DFT results

Task: estimate the rev-vdW-DF2 result for gaseous Zn2(C7H16NO)2(Et)2 in the saturated vapor over solid Zn2(C7H16NO)2(Et)2 (C7H16NO has SMILES CN(C)CCC(C)(C)[O-]) (crystalline molecular solid, P21/c symmetry, primitive-cell Z = 2) (remark: this method missed its lab check on differences between like compounds; melting and decomposition are ignored; this method overstates metal-organics' vapor pressures, on average over tenfold; this functional's sublimation energies depend on the pseudopotentials).
Answer: mole fraction (at the temperature where the vapor pressure is 1 Torr) 1

Task: estimate the r²SCAN+rVV10//rev-vdW-DF2 result for gaseous TaC13H31O5 in the saturated vapor over solid Ta2(OiPr)8(OMe)2 (molecular crystal, space group P-1, 1 formula unit per primitive cell) (remark: the same calculation in rev-vdW-DF2 missed its lab check on differences between like compounds; melting and decomposition are ignored; a very soft mode may overstate the entropy and pressure).
Answer: mole fraction (at the temperature where the vapor pressure is 1 Torr) 0.90

Task: estimate the r²SCAN+rVV10//rev-vdW-DF2 result for gaseous LiC4H9O in the saturated vapor over solid Li8(OtBu)8 (molecular crystal, space group I-4, Z = 1 in the primitive cell) (remark: the same calculation in rev-vdW-DF2 missed its lab check on differences between like compounds; melting and decomposition are ignored; the crystal's structure is less sure, from a coarse mesh).
Answer: mole fraction (at the temperature where the vapor pressure is 1 Torr) 2.4e-09

Task: estimate the r²SCAN-D4//rev-vdW-DF2 result for gaseous Ga2(C2H6NO)2(Me)4 in the saturated vapor over solid Ga2(C2H6NO)2(Me)4 (C2H6NO has SMILES CN(C)[O-]) (crystalline molecular solid, P21/c symmetry, primitive-cell Z = 2) (remark: the same calculation in rev-vdW-DF2 missed its lab check on differences between like compounds; melting and decomposition are ignored; this method overstates metal-organics' vapor pressures, on average over tenfold).
Answer: mole fraction (at the temperature where the vapor pressure is 1 Torr) 1

Task: estimate the rev-vdW-DF2 result for gaseous VOF3 in the saturated vapor over solid VOF3 (layered form in space group P21/c, primitive cell containing 4 formula units) (remark: this method missed its lab check on differences between like compounds; melting and decomposition are ignored; the volume may be wrong, to judge by measurements; this functional's sublimation energies depend on the pseudopotentials).
Answer: mole fraction (at the temperature where the vapor pressure is 1 Torr) 1

Q: What does r²SCAN+rVV10//rev-vdW-DF2 give for gaseous ZnC10H15 in the saturated vapor over solid Zn2(C5Me5)2 (molecular crystal, space group P-1, 2 formula units per primitive cell) (remark: the same calculation in rev-vdW-DF2 missed its lab check on differences between like compounds; melting and decomposition are ignored; a very soft mode may overstate the entropy and pressure)?
A: The mole fraction (at the temperature where the vapor pressure is 1 Torr) is 2.8e-11.